{"formula": "Sn3GeO8", "sg": "Immm", "case": "(011) slab, outermost layer 2 O, subsurface SnGe and, on the other side, outermost layer 2 O, subsurface 2 Sn", "xc": "DFT-r2SCAN", "mean surface energy γ [J/m2]": 1.34, "directionally averaged mean tensile surface stress f [N/m]": 2.1}
{"formula": "Ni2Co3O8", "sg": "C2/m", "case": "(001) surface, ending in 2 O over 2 Co and, on the other side, ending in 2 O over Ni", "xc": "DFT-r2SCAN", "mean surface energy γ [J/m2]": 1.39, "directionally averaged mean tensile surface stress f [N/m]": 0.7}